Calculated properties

DFT (PBEsol) predicts that neutral O_i in galena (lead sulfide) (space group Fm-3m, no. 225) (32-site supercell, μ_S at the S-rich limit) has an energy of formation of -0.34 eV.
DFT (PBEsol) gives a neutral Al-on-In antisite in AlInO3 (space group R32) (40-atom cell, from the pure elements) an energy of formation of -3.44 eV.
SevenNet-0 (machine-learned potential) predicts that neutral C_Al in TiNbAlC (space group P-3m1, no. 164) (32-atom supercell, elemental reference states) has an energy of formation of 2.80 eV.
DFT (PBE) predicts that neutral F_i in Si2CGe (space group P-4m2, no. 115) (32-atom supercell, elemental reference states) (remark: doubtful: it includes the strain energy of another functional's geometry) has an energy of formation of -1.32 eV.
DFT (PBE) gives neutral Va_Zr in ZrTaSi2 (space group R-3m, no. 166) (28-atom supercell, elemental reference states) an energy of formation of 3.31 eV.
SevenNet-l3i5 (machine-learned potential) predicts that a neutral Te vacancy (site 5 of 5) in Sb4SeTe5 (space group P1) (30-atom cell, from the pure elements) has an energy of formation of 0.89 eV.
r2SCAN+SOC gives neutral S_W in a sheet of tungsten disulfide (36-site supercell, μ_W at the W-rich limit) (remark: doubtful: it includes the strain energy of another functional's geometry) an energy of formation of 7.51 eV.
PET-MAD-S 1.6 (machine-learned potential) predicts that neutral Va_Ge in Sn2GeSeTe2 (space group P3m1, no. 156) (24-atom supercell, elemental reference states) has an energy of formation of 0.05 eV.
DFT (PBEsol) gives neutral Va_O (site 4 of 4) in VNb2TaO8 (space group Cmm2, no. 35) (24-atom supercell, elemental reference states) an energy of formation of 5.92 eV.
DFT (PBE) predicts that neutral Va_In (site 4 of 5) in In5As2Sb3 (space group Cm, no. 8) (30-atom supercell, elemental reference states) (remark: doubtful) has an energy of formation of 2.23 eV.
DFT (PBEsol) predicts that neutral Va_Ba in barium aluminum tantalate (space group Fm-3m, no. 225) (40-atom supercell, elemental reference states) (remark: doubtful) has an energy of formation of 8.93 eV.
MS2 gives neutral Si_Ni in CoNi3Si8 (space group Pm-3m, no. 221) (24-atom supercell, elemental reference states) (remark: doubtful: it includes the strain energy of another functional's geometry) an energy of formation of 3.52 eV.
PBE+D3(BJ) predicts that a neutral Te vacancy (site 2 of 2) in Sn2SSeTe2 (space group P3m1) (24-atom cell, from the pure elements) has an energy of formation of 0.58 eV.
DFT (PBEsol) gives a neutral O interstitial in Mn2ZrTiO6 (space group R3) (40-atom cell, from the pure elements) an energy of formation of -0.32 eV.
DFT (PBE) gives neutral C_Pb (next to 2 C) in Pb4C3Ge (space group P-4m2, no. 115) (32-atom supercell, elemental reference states) (remark: doubtful: it includes the strain energy of another functional's geometry) an energy of formation of -2.15 eV.
DFT-LDA gives neutral Va_V in MoVS2Te2 (space group P3m1, no. 156) (24-atom supercell, elemental reference states) (remark: doubtful: it includes the strain energy of another functional's geometry) an energy of formation of 2.85 eV.
DFT-LDA gives neutral Va_As (next to 2 Al and 2 Ga) in Ga3AlAs4 (space group Amm2, no. 38) (32-atom supercell, elemental reference states) (remark: doubtful: it includes the strain energy of another functional's geometry) an energy of formation of 3.83 eV.
DFT (PBE) predicts that neutral Va_Cu in Cu2GaAlO4 (space group P-3m1, no. 164) (32-atom supercell, elemental reference states) has an energy of formation of 0.99 eV.
LAK gives neutral Va_Ir in B2 IrAl (32-site supercell, μ_Al at the Al-rich limit) (remark: doubtful: it includes the strain energy of another functional's geometry) an energy of formation of -0.85 eV.
r2SCAN+rVV10 predicts that neutral Ti_Hf in HfTiSi4 (space group P2/c, no. 13) (24-atom supercell, elemental reference states) (remark: doubtful: it includes the strain energy of another functional's geometry) has an energy of formation of 0.03 eV.
revPBE predicts that neutral Si_C (site 2 of 4) in ZrSi5C6 (space group R3, no. 146) (24-atom supercell, elemental reference states) (remark: doubtful: it includes the strain energy of another functional's geometry) has an energy of formation of 3.29 eV.
PET-OMat-S (machine-learned potential) gives a neutral S-on-Pd antisite in orthorhombic PdS2 (space group Pbca) (24-atom cell, Pd-rich) (remark: doubtful: it includes the strain energy of another functional's geometry) an energy of formation of 2.70 eV.
PET-OMat-S (machine-learned potential) predicts that neutral Va_Ta (site 2 of 2) in LiAgTa2O6 (space group R3, no. 146) (40-atom supercell, elemental reference states) has an energy of formation of 12.95 eV.
DFT (PBEsol) predicts that neutral Sn_Ge (site 3 of 3) in SnGe3Si2N8 (space group Pm, no. 6) (28-atom supercell, elemental reference states) has an energy of formation of 1.44 eV.
r2SCAN+rVV10 predicts that a neutral S-on-Se antisite in HfZrS2Se2 (space group P-3m1) (24-atom cell, from the pure elements) (remark: doubtful: it includes the strain energy of another functional's geometry) has an energy of formation of -0.51 eV.
r2SCAN+rVV10 predicts that neutral Va_W in tungsten trioxide (space group P4/nmm, no. 129) (32-site supercell, μ_O at the O-rich limit) has an energy of formation of 9.34 eV.
DFT (PBEsol) gives a neutral Ti vacancy in rhombohedral BaTiO3 (space group R3m) (35-atom cell, from the pure elements) an energy of formation of 14.32 eV.
DFT (PBEsol) predicts that neutral Va_S (site 2 of 2) in lithium thiogallate (space group Pna2_1, no. 33) (32-atom supercell, elemental reference states) has an energy of formation of 2.68 eV.
PET-MAD-S 1.6 (machine-learned potential) predicts that neutral Va_Nb in NbWS4 (space group P-6m2, no. 187) (24-atom supercell, elemental reference states) (remark: doubtful: it includes the strain energy of another functional's geometry) has an energy of formation of 5.90 eV.
PBEsol+D3 gives neutral Va_As (site 4 of 4) in GaAl4As4Sb (space group Cm, no. 8) (30-atom supercell, elemental reference states) (remark: doubtful: it includes the strain energy of another functional's geometry) an energy of formation of 3.75 eV.
PET-OMat-S+D3(BJ) (machine-learned potential) gives neutral Ag_Au (site 1 of 2) in LiAgAu2I8 (space group P-1, no. 2) (24-atom supercell, elemental reference states) an energy of formation of 0.09 eV.
PBE+D3(BJ) predicts that neutral Va_Mo (site 1 of 2) in WMo3Se8 (space group P-6m2, no. 187) (36-atom supercell, elemental reference states) has an energy of formation of 5.41 eV.